Calculated properties

Q: What does MVS give for tetragonal SiO₂ (I4/m)?
A: The calculated energy band gap is 7.77 eV.
As measured, SiO2 (quartz, P3121) has a band gap of 9.0 eV (approximate).